Simulation summary

formula	symmetry	system	method	remark	mean phonon-defect scattering rate from the mass change alone (2 THz) [ns⁻¹]	mean phonon-defect scattering rate from the mass change alone (3 THz) [ns⁻¹]	mean phonon-defect scattering rate from the mass change alone (4 THz) [ns⁻¹]	mean phonon-defect scattering rate from the mass change alone (6 THz) [ns⁻¹]	mean phonon-defect scattering rate from the mass change alone (8 THz) [ns⁻¹]	mean phonon-defect scattering rate from the mass change alone (12 THz) [ns⁻¹]
4H-carborundum	P6₃mc	beryllium-for-carbon substitution (Be_{C}), 4H polytype, Be displaced from the quasi-cubic C site into a vacancy-interstitial-like configuration, q = +4, defect density 1e20 cm^-3, without phonon-carrier scattering	r2SCAN + T-matrix and Boltzmann transport	this method missed its lab check on dopants that give free carriers	0.00079	0.0040	0.013	0.070	0.27	0.49